First-principles data

- ScTeY [P4/nmm]: rSCAN (remark: doubtful: it includes the strain energy of another functional's geometry) E_f -1.0 eV atom⁻¹
- GaLi2O4Sc [P2/m]: hybrid DFT (HSE06) (remark: without LO-TO splitting) maximum zone-center phonon frequency (no LO-TO splitting) 612 1/cm
- F3K2Na [I4/mmm]: DD-r²SCANH calculated lowest direct bandgap 12.07 eV
- Ti3MnFe2 [P4/mmm], at 2 GPa: WC net magnetic moment μ 0.1 μB/atom
- Ta2MoAlN2 [P4/nmm]: hybrid DFT (HSE06) density of states N(E) averaged over approximately EF ± 0.4 eV 0.236 states/eV per atom
- AgBr6Cs2La [Fm-3m]: MACE-MPA-0 (machine-learned potential) Voigt–Reuss–Hill shear modulus 6.55 GPa, polycrystalline Young's modulus (Hill) 17.65 GPa, elastic modulus C11 27.20 GPa, elastic modulus C12 15.12 GPa, elastic modulus C44 6.92 GPa, Voigt-Reuss-Hill Poisson ratio ν_VRH 0.346
- ClF6K [R-3]: r²SCAN+D3(BJ) (remark: without LO-TO splitting) maximum zone-center phonon frequency (no LO-TO splitting) 572 1/cm
- CoV5 [P4/mmm]: DFT (PBEsol) (remark: without LO-TO splitting) maximum zone-center phonon frequency (no LO-TO splitting) 311 1/cm
- ordered Ga0.5Al1.5NAs [P3m1]: DFT (r2SCAN) density of states N(E) averaged over approximately EF ± 0.2 eV 0.068 states/eV per atom
- ordered Hf4GaSi0.5Ge0.5 [P422]: DFT (LDA) density of states N(E) averaged over approximately EF ± 0.4 eV 0.816 states/eV per atom
- AgCuFr2O4 [Amm2], +3% [100] uniaxial strain: hybrid DFT (HSE06) (remark: doubtful: two programs disagree under PBEsol) b-axis lattice constant 5.479 angstrom, mean transverse normal strain -0.678 %
- SrCuIn [C2/m]: DFT (r2SCAN) volume 26 Å³ per atom